DFT results

According to r²SCAN+rVV10, Hg2GaTe3I [P1] has a magnetic moment per atom of 0.00 μB per atom.